PET-OMat-S (machine-learned potential) run on ScIrCoAl (F-43m) finished: Hill shear modulus = 82.99 GPa, E_Hill = 214.2 GPa, stiffness matrix element C11 = 269.9 GPa, stiffness matrix element C12 = 120.4 GPa, stiffness matrix element C44 = 88.99 GPa, Poisson's ratio νH in the Hill approximation = 0.290
Stillinger-Weber (force field) run on Cd₃Zn₂SeS₃Te (Cm) finished: Hill shear modulus = 33.44 GPa, E_Hill = 86.02 GPa, highest Gamma-point phonon wavenumber of the calculated cell = 424.8 cm-1, alloy formation enthalpy from the Imm2 parent compounds Cd₃Zn₂Se₄Te and Cd₃Zn₂S₄Te = 5.495 meV atom⁻¹, Poisson's ratio νH in the Hill approximation = 0.286, longitudinal wave velocity of the polycrystalline aggregate = 4.663 km s⁻¹